At the MACE-MPA-0 (machine-learned potential) level, CsCl-type LiHg shows a longitudinal sound velocity vl (polycrystalline) of 2.386 km/s, a polycrystalline shear wave velocity of 1.389 km/s and a Debye temperature from elastic wave velocities of 173.5 K.